First-principles data

GGA-PBEsol gives C2 Si1 W1 (P6_3mc) a volume of 11.5 Å³ per atom.